orthorhombic Hf2Co2In in Immm was studied in r2SCAN, where its volume-normalized absorption cross section of a small nanosphere in water (400–700 nm) equals 14 μm²/μm³ and its volume-normalized absorption cross section of a small nanosphere in water (700–1350 nm) equals 4.5 μm²/μm³.
Within r²SCAN+U, rhombohedral ZnNiFe4O8 in R3m is found to have a number of electrons in occupied 3d states per Zn atom of 9.9, a normalized first moment of the occupied Zn 3d projected density of states about the VBM of -4.91 eV, a number of electrons in occupied 3d states per Ni atom of 8.1, a normalized first moment of the occupied Ni 3d projected density of states about the VBM of -3.38 eV, a number of electrons in occupied 3d states per Fe atom of 5.6 and a normalized first moment of the occupied Fe 3d projected density of states about the VBM of -6.08 eV.
tetragonal YPt3Si in I4mm was studied in r2SCAN, where its ε1 at 633 nm equals -2.0 and its imaginary part of the dielectric constant at a wavelength of 633 nm equals 20.
Within r²SCAN+rVV10, triclinic UPCl10 in P-1 is found to have a nearest-neighbour bond length d(P–Cl) of 1.94 Å and a nearest-neighbour bond length d(U–Cl) of 2.51 Å.